Calculated properties

LDA predicts that AlPd2Ni3 (C2/m, No. 12) (remark: doubtful: it includes the strain energy of another functional's geometry) has an enthalpy of formation of -0.24 eV atom⁻¹.
PBEsol gives Sn3Pb4Se7 (R3m, No. 160) an enthalpy of formation of -0.50 eV atom⁻¹.